First-principles data

Formula & Case & Method & Remark & Result \\
\hline
gaseous WF(OH) & name: fluoro(hydroxo)tungsten & G0W0@ωB97X-D3(BJ)//ωB97X-D3(BJ) & not checked against measurements; a ground state's spin is unsure & ionisation energy of occupied level 1, counted from the highest, degenerate levels grouped 7.2 eV; ionisation energy of occupied level 2, counted from the highest, degenerate levels grouped 8.8 eV; ionisation energy of occupied level 3, counted from the highest, degenerate levels grouped 8.9 eV; ionisation energy of occupied level 4, counted from the highest, degenerate levels grouped 13.8 eV; ionisation energy of occupied level 5, counted from the highest, degenerate levels grouped 15.5 eV; ionisation energy of occupied level 6, counted from the highest, degenerate levels grouped 15.8 eV \\
gaseous InBr3(NHMe2) & name: tribromo(dimethylamine)indium & G0W0@ωB97X-D3(BJ)//ωB97X-D3(BJ) & - & ionisation energy of occupied level 1, counted from the highest, degenerate levels grouped 10.3 eV \\
gaseous InH2(NiPr2) & name: (diisopropylamido)dihydridoindium & G0W0@ωB97X-D3(BJ)//ωB97X-D3(BJ) & - & ionisation energy of occupied level 1, counted from the highest, degenerate levels grouped 7.8 eV \\
gaseous RhCp(PH3) & name: (cyclopentadienyl)(phosphine)rhodium & G0W0@ωB97X-D3(BJ)//ωB97X-D3(BJ) & not checked against measurements; a ground state's spin is unsure & ionisation energy of occupied level 1, counted from the highest, degenerate levels grouped 6.5 eV; ionisation energy of occupied level 2, counted from the highest, degenerate levels grouped 6.8 eV; ionisation energy of occupied level 3, counted from the highest, degenerate levels grouped 7.5 eV; ionisation energy of occupied level 4, counted from the highest, degenerate levels grouped 8.1 eV; ionisation energy of occupied level 5, counted from the highest, degenerate levels grouped 8.4 eV; ionisation energy of occupied level 6, counted from the highest, degenerate levels grouped 8.7 eV \\
gaseous GeF4(OMe2) & name: (dimethyl ether)tetrafluorogermanium & G0W0@ωB97X-D3(BJ)//ωB97X-D3(BJ) & - & ionisation energy of occupied level 1, counted from the highest, degenerate levels grouped 12.2 eV; ionisation energy of occupied level 2, counted from the highest, degenerate levels grouped 14.0 eV; ionisation energy of occupied level 3, counted from the highest, degenerate levels grouped 14.4 eV; ionisation energy of occupied level 4, counted from the highest, degenerate levels grouped 14.7 eV; ionisation energy of occupied level 5, counted from the highest, degenerate levels grouped 15.1 eV; ionisation energy of occupied level 6, counted from the highest, degenerate levels grouped 15.5 eV \\
gaseous HfOBr2 & name: dibromooxohafnium & G0W0@ωB97X-D3(BJ)//ωB97X-D3(BJ) & not checked against measurements & ionisation energy of occupied level 1, counted from the highest, degenerate levels grouped 11.0 eV; ionisation energy of occupied level 2, counted from the highest, degenerate levels grouped 11.4 eV; ionisation energy of occupied level 3, counted from the highest, degenerate levels grouped 11.7 eV; ionisation energy of occupied level 4, counted from the highest, degenerate levels grouped 12.1 eV; ionisation energy of occupied level 5, counted from the highest, degenerate levels grouped 12.6 eV; ionisation energy of occupied level 6, counted from the highest, degenerate levels grouped 13.0 eV \\
gaseous TeH(NiPr2) & name: (diisopropylamido)hydridotellurium & G0W0@ωB97X-D3(BJ)//ωB97X-D3(BJ) & - & ionisation energy of occupied level 1, counted from the highest, degenerate levels grouped 8.0 eV \\
gaseous NbF5(py) & name: pentafluoro(pyridine)niobium & G0W0@ωB97X-D3(BJ)//ωB97X-D3(BJ) & not checked against measurements & ionisation energy of occupied level 1, counted from the highest, degenerate levels grouped 10.7 eV; ionisation energy of occupied level 2, counted from the highest, degenerate levels grouped 11.6 eV; ionisation energy of occupied level 3, counted from the highest, degenerate levels grouped 12.3 eV; ionisation energy of occupied level 4, counted from the highest, degenerate levels grouped 13.7 eV; ionisation energy of occupied level 5, counted from the highest, degenerate levels grouped 14.0 eV; ionisation energy of occupied level 6, counted from the highest, degenerate levels grouped 14.3 eV \\
gaseous ScCl3(PMe3) & name: trichloro(trimethylphosphine)scandium & G0W0@ωB97X-D3(BJ)//ωB97X-D3(BJ) & not checked against measurements & ionisation energy of occupied level 1, counted from the highest, degenerate levels grouped 10.3 eV; ionisation energy of occupied level 2, counted from the highest, degenerate levels grouped 10.9 eV; ionisation energy of occupied level 3, counted from the highest, degenerate levels grouped 11.5 eV; ionisation energy of occupied level 4, counted from the highest, degenerate levels grouped 11.9 eV; ionisation energy of occupied level 5, counted from the highest, degenerate levels grouped 12.6 eV; ionisation energy of occupied level 6, counted from the highest, degenerate levels grouped 13.0 eV \\
gaseous HfCp(OMe)3 & name: (cyclopentadienyl)trimethoxohafnium & G0W0@ωB97X-D3(BJ)//ωB97X-D3(BJ) & not checked against measurements & ionisation energy of occupied level 1, counted from the highest, degenerate levels grouped 9.0 eV; ionisation energy of occupied level 2, counted from the highest, degenerate levels grouped 9.7 eV; ionisation energy of occupied level 3, counted from the highest, degenerate levels grouped 10.0 eV; ionisation energy of occupied level 4, counted from the highest, degenerate levels grouped 10.8 eV; ionisation energy of occupied level 5, counted from the highest, degenerate levels grouped 13.3 eV; ionisation energy of occupied level 6, counted from the highest, degenerate levels grouped 13.4 eV \\
gaseous MoCl(OH) & name: chloro(hydroxo)molybdenum & G0W0@ωB97X-D3(BJ)//ωB97X-D3(BJ) & not checked against measurements & ionisation energy of occupied level 1, counted from the highest, degenerate levels grouped 8.4 eV; ionisation energy of occupied level 2, counted from the highest, degenerate levels grouped 8.6 eV; ionisation energy of occupied level 3, counted from the highest, degenerate levels grouped 9.5 eV; ionisation energy of occupied level 4, counted from the highest, degenerate levels grouped 11.4 eV; ionisation energy of occupied level 5, counted from the highest, degenerate levels grouped 11.7 eV; ionisation energy of occupied level 6, counted from the highest, degenerate levels grouped 11.9 eV \\
gaseous AsHBr2 & name: dibromoarsine & G0W0@ωB97X-D3(BJ)//ωB97X-D3(BJ) & - & ionisation energy of occupied level 1, counted from the highest, degenerate levels grouped 10.0 eV; ionisation energy of occupied level 2, counted from the highest, degenerate levels grouped 10.6 eV; ionisation energy of occupied level 3, counted from the highest, degenerate levels grouped 11.1 eV; ionisation energy of occupied level 4, counted from the highest, degenerate levels grouped 12.4 eV; ionisation energy of occupied level 5, counted from the highest, degenerate levels grouped 13.3 eV; ionisation energy of occupied level 6, counted from the highest, degenerate levels grouped 14.0 eV \\
gaseous PbBr3 & name: lead tribromide & G0W0@ωB97X-D3(BJ)//ωB97X-D3(BJ) & not checked against measurements & ionisation energy of occupied level 1, counted from the highest, degenerate levels grouped 9.5 eV; ionisation energy of occupied level 2, counted from the highest, degenerate levels grouped 10.9 eV; ionisation energy of occupied level 3, counted from the highest, degenerate levels grouped 11.2 eV; ionisation energy of occupied level 4, counted from the highest, degenerate levels grouped 11.4 eV; ionisation energy of occupied level 5, counted from the highest, degenerate levels grouped 11.7 eV; ionisation energy of occupied level 6, counted from the highest, degenerate levels grouped 12.0 eV \\
gaseous Si(CF3)Cl & name: chloro(trifluoromethyl)silicon & G0W0@ωB97X-D3(BJ)//ωB97X-D3(BJ) & - & ionisation energy of occupied level 1, counted from the highest, degenerate levels grouped 10.2 eV; ionisation energy of occupied level 2, counted from the highest, degenerate levels grouped 12.9 eV; ionisation energy of occupied level 3, counted from the highest, degenerate levels grouped 13.1 eV; ionisation energy of occupied level 4, counted from the highest, degenerate levels grouped 13.4 eV; ionisation energy of occupied level 5, counted from the highest, degenerate levels grouped 15.2 eV; ionisation energy of occupied level 6, counted from the highest, degenerate levels grouped 15.8 eV \\
gaseous WF5Cl & name: chloropentafluorotungsten & G0W0@ωB97X-D3(BJ)//ωB97X-D3(BJ) & not checked against measurements & ionisation energy of occupied level 1, counted from the highest, degenerate levels grouped 13.1 eV; ionisation energy of occupied level 2, counted from the highest, degenerate levels grouped 14.3 eV; ionisation energy of occupied level 3, counted from the highest, degenerate levels grouped 15.5 eV; ionisation energy of occupied level 4, counted from the highest, degenerate levels grouped 16.1 eV; ionisation energy of occupied level 5, counted from the highest, degenerate levels grouped 16.6 eV; ionisation energy of occupied level 6, counted from the highest, degenerate levels grouped 16.7 eV \\
gaseous IrO2H & name: hydridodioxoiridium & G0W0@ωB97X-D3(BJ)//ωB97X-D3(BJ) & not checked against measurements & ionisation energy of occupied level 1, counted from the highest, degenerate levels grouped 11.0 eV; ionisation energy of occupied level 2, counted from the highest, degenerate levels grouped 11.4 eV; ionisation energy of occupied level 3, counted from the highest, degenerate levels grouped 13.0 eV; ionisation energy of occupied level 4, counted from the highest, degenerate levels grouped 13.2 eV; ionisation energy of occupied level 5, counted from the highest, degenerate levels grouped 13.6 eV; ionisation energy of occupied level 6, counted from the highest, degenerate levels grouped 15.3 eV \\